Task: estimate the r²SCAN+D4 result for ordered ZrI1.5Br1.5 (space group P-62m, #189).
Answer: net magnetic moment 0.00 μB per atom

Task: estimate the PBE result for PtSi2 (space group Pa-3).
Answer: net magnetic moment 0.00 μB per atom

Q: What does r²SCAN give for garnet-type Ca3In2Si3O12?
A: The net magnetic moment is 0.00 μB per atom.

Q: What does optB86b-vdW give for InO(OH) (space group Pmn21)?
A: The net magnetic moment is 0.00 μB per atom.

Q: What does r²SCAN give for Be11C4N2 (space group I4/mmm, #139)?
A: The net magnetic moment is 0.00 μB per atom.

Q: What does r²SCAN give for Tl6TaVS8 (space group P-43m)?
A: The net magnetic moment is 0.00 μB per atom.

Q: What does r²SCAN give for monoclinic titanium niobium oxide?
A: The net magnetic moment is 0.00 μB per atom.

Task: estimate the r²SCAN+U result for NaLaNiRuO6 (space group R3) (remark: the magnetic order is undecided).
Answer: net magnetic moment 0.00 μB per atom

Q: What does r²SCAN give for Ca2Os2Al2B (space group I4/mmm)?
A: The net magnetic moment is 0.00 μB per atom.

Q: What does HSE06+D3 give for IrPSe (space group R3, #146)?
A: The net magnetic moment is 0.00 μB per atom.

Task: estimate the PBE result for Li2AlCrS4 (space group P2/c).
Answer: net magnetic moment 0.00 μB per atom

Task: estimate the r²SCAN+D3 result for brucite Mg(OH)2 (space group P-3m1).
Answer: net magnetic moment 0.00 μB per atom

Task: estimate the r²SCAN result for Sr3EuO4 (space group Pm-3m, #221).
Answer: net magnetic moment 0.88 μB per atom

Task: estimate the PBEsol result for Mn2Ni3Ge3 (space group P63/mcm, #193).
Answer: net magnetic moment 0.00 μB per atom

Task: estimate the r²SCAN result for MnCrN2 (space group I-42d).
Answer: net magnetic moment 0.00 μB per atom

Task: estimate the r²SCAN+rVV10 result for Ba4InSbTe4 (space group P3m1, #156).
Answer: net magnetic moment 0.00 μB per atom

Q: What does r²SCAN+rVV10 give for vacancy-ordered double perovskite cesium titanium(IV) bromide?
A: The net magnetic moment is 0.00 μB per atom.

Task: estimate the PBE0 result for potassium hexafluorophosphate (space group F-43m, #216).
Answer: net magnetic moment 0.00 μB per atom

Q: What does PBE give for dysprosium borate (space group P212121, #19) (remark: 4f moments left out)?
A: The net magnetic moment is 0.00 μB per atom.

Task: estimate the r²SCAN result for RaAc2S4 (space group I-42d).
Answer: net magnetic moment 0.00 μB per atom

Task: estimate the r²SCAN+rVV10 result for BaAl2Te4 (space group Cccm, #66).
Answer: net magnetic moment 0.00 μB per atom

Task: estimate the r²SCAN result for La5NiPb3 (space group P63/mcm, #193).
Answer: net magnetic moment 0.08 μB per atom

Q: What does r²SCAN+rVV10 give for PdGa2S4 (space group I4/m, #87)?
A: The net magnetic moment is 0.00 μB per atom.

Q: What does r²SCAN give for copper manganite (space group Imma, #74)?
A: The net magnetic moment is 0.00 μB per atom.

Task: estimate the r²SCAN result for lanthanum sulfide bromide (space group P21/c, #14).
Answer: net magnetic moment 0.00 μB per atom

Task: estimate the r²SCAN+U+rVV10 result for vanadium(III) oxychloride (space group Pmmn, #59).
Answer: net magnetic moment 0.00 μB per atom

Task: estimate the r²SCAN+rVV10 result for NaAcTc2O6 (space group Pmn21, #31).
Answer: net magnetic moment 0.00 μB per atom

Task: estimate the HSE06+D3 result for platinum dioxide (space group I41/amd, #141).
Answer: net magnetic moment 0.00 μB per atom

Q: What does r²SCAN give for LiBiPd2O4 (space group P4/nmm, #129)?
A: The net magnetic moment is 0.00 μB per atom.

Q: What does r²SCAN+D4 give for O (space group I4/mmm)?
A: The net magnetic moment is 0.00 μB per atom.

Q: What does r²SCAN give for Ca2PO3N (space group Pnma, #62)?
A: The net magnetic moment is 0.00 μB per atom.

Task: estimate the r²SCAN+rVV10 result for Tl2Hg3Se3S (space group P-1, #2).
Answer: net magnetic moment 0.00 μB per atom